DFT (PBEsol) run on AgAs2(0 0 1) in Pnnm, #58, 11.3 Å thick finished: average DOS within approximately ±0.2 eV of the Fermi level = 0.334 states/eV per atom
DFT-LDA run on Li2Y in Fd-3m, #227 finished: lattice constant a = 8.053 Å
DFT (PBEsol) run on Ti2Mo2CN3 in Imm2, (100) surface, 7.2 Å film finished: work function = 3.78 eV
DFT-LDA run on Fe2Pt3Ni3 in Pmm2, #25, point defect Pd_Pt (site 2 of 2), doped with 16.7% palladium finished: average DOS within approximately ±0.4 eV of the Fermi level = 1.046 states/eV per atom, near-EF spin polarization = -47.40 %, total spin moment ms of the cell = 18.13 μ_B, largest on-site spin moment = 2.929 μ_B
rVV10 run on GeSc2Se2Te2 in R3m, #160, neutral point defect V_Te (next to 3 Ge), cell size N_atoms = 28 finished: mean outward displacement of first-shell atoms from the defect site = -0.151 Å, largest host-atom relaxation distance = 0.168 Å
DFT (PBEsol) run on Sc2CS(11-20) in P3m1, #156, 5.7 Å thick finished: computed energy gap = 1.11 eV
DFT (PBEsol) run on LaCuCoGe2(1 0 0) in I-4m2, #119, 6.2 Å thick finished: average nearest-neighbor distance = 2.451 Å, extent of the slab's atomic coordinates along the surface normal = 4.552 Å, shortest interatomic distance = 2.274 Å
PBE+D3 run on LiSrSb in Pnma, #62, point defect Te_Sb, sublattice concentration 1/8 (remark: doubtful: it includes the strain energy of another functional's geometry) finished: substitution energy = -0.11 eV
DFT (PBE) run on InGaO3(0001) in R-3, #148, 14.3 Å thick finished: E_surf = 1.00 J/m^2
r2SCAN+D3(BJ) run on TiSn2S6 in C2/m, sheet, 1 layer finished: average nearest-neighbor distance = 2.499 Å, thickness between the outermost atoms = 2.944 Å, lattice constant a = 3.576 Å, b-axis lattice constant = 18.77 Å
optB86b-vdW run on HgZn2SeTe2 in Cm, Ag substituting for Hg, under +4.5% of biaxial strain in the (10-10) plane (on the ordered crystal's own axes), 1 in 4 finished: computed HOMO-LUMO gap = 0.000 eV
r2SCAN meta-GGA run on Y2Pd2Pb(1 0 0) in P4/mbm, #127, 11.6 Å thick finished: work function = 3.04 eV
DFT (PBE) run on Mg2Cd3ZnTe6 in C222, #21, point defect Sb_Te (next to 2 Cd, 1 Mg and 1 Zn), doped with 8.33% antimony (remark: doubtful: the moment doesn't fit the electron count, so bands are partly filled on this k-mesh) finished: total spin moment ms of the cell = 0.658 μ_B, largest on-site spin moment = 0.136 μ_B
HSE06@PBE run on Ag4WO4(0 0 1) in I4/mmm, #139, 4.8 Å thick finished: IP = 6.39 eV
DFT-LDA run on KMnS2(0 0 1) in C2/c, #15, 9.7 Å thick finished: largest on-site spin moment = 2.791 μ_B
r2SCAN+D3(BJ)-ATM run on WVS4 in C2/m, #12, freestanding sheet, 1L finished: cleaving energy = 0.36 J/m^2
DFT (PBE) run on NbSbO5 in Cc, #9 finished: mean Nb–neighbor distance (6 nearest neighbors) = 2.026 Å
r2SCAN+rVV10 run on Mo4SSe3Te4 in P3m1, #156, point defect As_Te (site 4 of 4), sublattice concentration 1/12 finished: lattice constant a = 3.400 Å, length of lattice vector c = 26.74 Å, average distance from the impurity site to the 3 nearest atoms = 2.541 Å, volumetric strain based on volume per atom = -1.388 %
revTPSS run on SnBiSbSe4 in R3m, #160, neutral point defect Se_Sn, supercell size: 28 atoms, reference: pure elements (remark: doubtful: it includes the strain energy of another functional's geometry) finished: energy of formation = 1.65 eV
GLLB-SC run on KO4I in I41/a finished: computed energy gap = 5.25 eV
PET-OMat-S (machine-learned potential) run on K2WCl6 in Fm-3m, #225 finished: atomic volume = 28.3 Å³/atom
PET-OMat-S (machine-learned potential) run on Al3GaSbAs3 in R3m, #160 finished: atomic volume = 25.2 Å³/atom
DFT (PBE) run on Cu2InGaO4(11-20) in P-3m1, #164, 8.0 Å thick finished: computed smallest direct gap = 0.249 eV
DFT (PBE) run on Pb2ZrTiO6 in P4mm finished: lattice constant a = 3.996 Å, length of lattice vector c = 8.916 Å
DFT (PBEsol) run on CdMnSe2(11-20) in R3m, #160, 6.4 Å thick finished: computed energy gap = 0.33 eV
r2SCAN meta-GGA run on rock-salt NbC in Fm-3m, neutral C vacancy, 54-atom cell, C-rich (remark: doubtful) finished: energy of formation = 0.20 eV
DFT (PBEsol) run on L11 NiCu in R-3m, (10-10) surface, 4.3 Å film finished: average nearest-neighbor distance = 2.367 Å, extent of the slab's atomic coordinates along the surface normal = 3.323 Å, shortest interatomic distance = 2.338 Å
LAK run on ordered AlP0.5Sb0.5 in R3m, #160, neutral point defect P_Al (next to 1 P and 3 Sb), supercell size: 28 atoms, reference: pure elements (remark: doubtful: it includes the strain energy of another functional's geometry) finished: energy of formation = 2.14 eV
r2SCAN meta-GGA run on TiMoC in I-4m2 finished: lattice constant a = 4.266 Å, length of lattice vector c = 8.535 Å, ρ = 6.662 g/cc, average nearest-neighbor distance = 2.040 Å, shortest interatomic distance = 1.993 Å
AM05 run on Sr2NF(11-20) in R-3m, #166, 5.7 Å thick (remark: doubtful: the pseudopotential, basis or grid may have caused an error) finished: IP = 1.16 eV
DFT (PBE) run on Pt9GaSn2 in P-3m1, #164 (remark: doubtful: it includes the strain energy of another functional's geometry) finished: ΔEf = -0.35 eV atom⁻¹
DFT (PBE) run on α-GeTe(11-20) in R3m, #160, 8.5 Å thick finished: E_surf = 0.20 J/m^2